## CsTl2NbTe4 in I-42m, (001) surface, 4.5 Å film
DFT-r2SCAN results
ionization potential (IP): 5.58 eV

## CdZn4Se4Te in R3m, (11-20) surface, 8.2 Å film
DFT-HSE06 results
ionization potential (IP): 6.01 eV

## Cd4MgSe2Te3 in R3m, (11-20) slab, t_film = 4.5 Å
DFT (LDA) results
ionization potential (IP): 5.71 eV

## AsITe in P21/m, atomically thin sheet, 1-layer-thick film
HISS+SOC results
ionization potential (IP): 5.97 eV